Calculations on a (001)-oriented film of Pt6Ni2Al (ca. 8 Å thick, in the ordered crystal's own setting, outermost Pt sites occupied by Pd) with LDA yield a density of states within about 0.2 eV of the Fermi level of 1.366 states/eV per atom and a largest spin moment on one atom of 0.000 μB.
With r2SCAN, we obtain for the (010) surface of IrRh2In3 [Cmmm] (13.1 Å film) a density of states within about 0.2 eV of the Fermi level of 0.498 states/eV per atom.
With optPBE-vdW, we obtain for HfRh2Al5 [I4/mmm] a density of states within about 0.2 eV of the Fermi level of 0.451 states/eV per atom.
Calculations on a (110) slab of TiVZn4 [P4/mmm] (slab thickness = 3.8 Å) with PBEsol (remark: doubtful) yield a density of states within about 0.2 eV of the Fermi level of 0.866 states/eV per atom.
With HSE06, we obtain for W2RuNi2Si4 [P3m1] a density of states within about 0.2 eV of the Fermi level of 0.314 states/eV per atom.
Calculations on a (010) slab of ordered Zr0.5Ti1.5N [Amm2] (slab thickness = 10.4 Å) with HSE06 yield a density of states within about 0.2 eV of the Fermi level of 0.390 states/eV per atom.
With r2SCAN+D3(BJ)-ATM+SOC, we obtain for a (001) slab of Mg5Rh4Ga2 [P-1] (slab thickness = 7.5 Å) a density of states within about 0.2 eV of the Fermi level of 0.418 states/eV per atom.
Calculations on a (10-10) slab of Zr6PdTe2 [P-62m] (slab thickness = 20.0 Å) with r2SCAN+SOC yield a density of states within about 0.2 eV of the Fermi level of 0.853 states/eV per atom.
Calculations on a (100) film of CaPdAgSi2 (about 10 Å thick) with r2SCAN yield a density of states within about 0.2 eV of the Fermi level of 0.474 states/eV per atom.
Calculations on a (010) slab of HfZr2N [Immm] (slab thickness = 6.6 Å) with HSE06 yield a density of states within about 0.2 eV of the Fermi level of 0.546 states/eV per atom.
Calculations on the (110) surface of CrMnRuAs [F-43m] (8.3 Å film) with r2SCAN yield a density of states within about 0.2 eV of the Fermi level of 0.469 states/eV per atom, a spin polarisation near the Fermi level of 84.25 % and a largest spin moment on one atom of 4.230 μB.
Calculations on a (10-11) slab of In6Al7 [R-3m] (slab thickness = 4.8 Å) with HSE06 yield a density of states within about 0.2 eV of the Fermi level of 0.475 states/eV per atom.